Computed values

We ran rev-vdW-DF2 on an ordered monolayer of the alcohol C10H5F17O (R-OH → RO* + H*, R = 1H,1H,2H,2H-perfluorodecyl, H* on a surface anion) on bare (1-102) surface of α-Al2O3 (molecules packed at 2.74 per nm², 2 to a cell) (remark: not checked against measurements) and found that its monolayer formation energy per molecule from the uncoated substrate and the vapor (negative values favorable) is -2.38 eV and its area-normalized reaction energy with respect to the uncoated substrate and the vapor (negative values favorable) is -6.5 eV/nm². When an ordered monolayer of the phosphonic acid C12H24F3O3P (R-PO(OH)2 → RPO3H* + ½ H2, R = 12,12,12-trifluorododecyl) on bare Au(111) (3.43 molecules per nm², 1 per cell) is calculated with rev-vdW-DF2 (remark: not checked against measurements; without the herringbone reconstruction), the monolayer formation energy per molecule from the uncoated substrate and the vapor (negative values favorable) is -1.38 eV, the area-normalized reaction energy with respect to the uncoated substrate and the vapor (negative values favorable) is -4.7 eV/nm² and the substrate work function before coating is 5.46 eV.